We ran HSE06-D3(BJ)//r2SCAN+rVV10 on the etch step (*Ge)2(*SiH)GeH + I(g) → (*Ge)2(*SiH)Ge• + HI(g) (I• taking H) on H-terminated Si0.5Ge0.5(100)-(2×1) surface with one H per dimer atom (surface unit cell of 1.22 nm²) (remark: not checked against measurements; one random arrangement of the alloy; without the halogen atom's spin-orbit coupling) and found that its energy of adsorption before the reaction step (negative if bound) is -0.68 eV.

When gaseous SiF3(iPr-amd) (name: (N,N'-diisopropylacetamidinato)trifluorosilane) is calculated with ωB97M-V without VV10//ωB97X-D3(BJ) (remark: not checked against measurements), the mean static electronic polarizability ⟨α⟩ is 20.2 Å³.

When a Zn atom (bonded to 4 O; 3.59 Å from the defect) at an O vacancy with one H 2.3 Å away (charge +1; as H on metal; the missing O was bonded to 1 In, 1 Ga and 1 Zn; the metals nearest to the vacant site are In at 2.1 Å, Zn at 2.4 Å, Ga at 3.3 Å, In at 3.5 Å and Zn at 3.7 Å) in InGaZnO4 in a low-density amorphous state at 5.24 g/cm³ is calculated with LAK on r2SCAN geometries (remark: such values missed their lab check; a learned potential made the glass; includes a lasting rearrangement of the glass), the ⁶⁷Zn NMR quadrupolar coupling parameter C_Q is -31.3 MHz.

We ran harmonic transition-state theory on rev-vdW-DF2 on the surface reaction SiH2I2* → SiH2I* + I* over IrSi(011), Si-terminated, axes b < a < c, with a preadsorbed F density of 5.1 per nm² (1.57 nm² surface supercell) (remark: this method missed its lab check on clean surfaces' barriers; any barrier to entering the layer is left out) and found that its log₁₀ of the reaction probability per gas-surface collision at 300 °C, without blocking by the layer is -2.0.